Calculated properties

| Compound | Symmetry | Case | Functional | Lowest optical phonon at the zone centre (negative if imaginary) [cm⁻¹] |
|---|---|---|---|---|
| TaTiC2 | Pmmn, #59 | +1.5% shear strain between [001] and [100] | PET-MAD-S 1.6 (machine-learned potential) | 105.2 |